Simulation summary

Formula & Space group & Case & Functional & Result & experimental value \\
\hline
Pt & Fm-3m & - & r2SCAN & density of states within about 0.2 eV of the Fermi level 1.754 states/eV per atom; mean Fermi velocity 4.269 10⁵ m/s; melting point 1533 K & melting point 2045 K (freezing point, IPTS-68 scale) \\
trigonal Ga₃AlN₃P & P3m1 & (0001) in-plane biaxial strain of +1.5% & r²SCAN+D3(BJ) & density of states within about 0.2 eV of the Fermi level 0.052 states/eV per atom & - \\